First-principles data

We ran r²SCAN on ordered Ga<sub>0.2</sub>Al<sub>0.8</sub> [P-3m1, No. 164] and found that its density is 3.63 g/cm³, its energy relative to the most stable decomposition products is 21 meV/atom, its cohesive energy E<sub>c</sub> is 3.42 eV atom⁻¹ and its DOS at E<sub>F</sub> is 0.37 per eV per atom. When AsNaSi<sub>3</sub> [R3m, No. 160] is calculated with r²SCAN, the bulk elastic modulus is 50 GPa. When Al<sub>7</sub>Li [P4/mmm, No. 123] is calculated with linear response in r2SCAN, the EPC constant λ is 0.42. We ran Boltzmann equation in the hybrid HSE06 on La3TaO7 [Pnma] (temperature: 300) and found that its HSE06-BTE ⟨κ<sub>l</sub>⟩ at 300 K is 2.44 W m-1 K-1, its phonon thermal conductivity κ<sub>ph</sub> in the direction where it is lowest, from the Boltzmann equation with HSE06 at 300 K is 2.04 W m-1 K-1, its κ<sub>L</sub> anisotropy (max/min) at 300 K from the HSE06 phonon BTE is 1.47, its mean frequency-normalised phonon linewidth at 300 K from HSE06 Boltzmann transport is 3.64 % and its κ<sub>C</sub>/(κ<sub>P</sub> + κ<sub>C</sub>) at 300 K (phonon BTE, HSE06) is 25.77 %. We ran HSE06, on the structure from r2SCAN, of the electrons alone, at long wavelengths on Gd<sub>3</sub>Al<sub>5</sub>O<sub>12</sub> garnet and found that its linear birefringence is 0.000 and its index of refraction is 1.842. When NaCl-type lanthanum phosphide (temperature: 300) is calculated with Boltzmann equation in PET-OMat, on a structure that the potential relaxed and DFT didn't, the coherence fraction κ<sub>C</sub>/κ<sub>L</sub> at 300 K (MLIP, BTE) is 1.00 %, the 4ph share of the total scattering rate of heat-carrying phonons at 300 K (phonon BTE with an ML potential) is 8.0 %, the phonon mean free path at 50% cumulative lattice thermal conductivity at 300 K (BTE, machine-learning potential) is 40.4 nm, the κ<sub>lat</sub> (a axis, 300 K, MLIP-BTE) is 11.08 W m-1 K-1, the b-axis lattice thermal conductivity at 300 K (machine-learned interatomic potential, phonon BTE) is 11.08 W m-1 K-1 and the MLIP-based BTE lattice thermal conductivity along c at 300 K is 11.08 W m-1 K-1. When a (10-1)-oriented Mg<sub>2</sub>NSb surface [P2/m, No. 10] is calculated with r²SCAN (remark: perhaps lowered by a distortion), the surface formation energy is 0.51 J m-2. When ordered Mg<sub>0.5</sub>Cd<sub>0.5</sub>Sb<sub>2</sub> [F222, No. 22] (temperature: 600, bands: hse06, carriers: electrons, doping: 19) is calculated with phonons at Γ and the response to a field (r2SCAN+rVV10), the low-frequency dielectric constant used as input to AMSET is 19.7 and the effective polar-mode energy E<sub>po</sub> is 13 meV.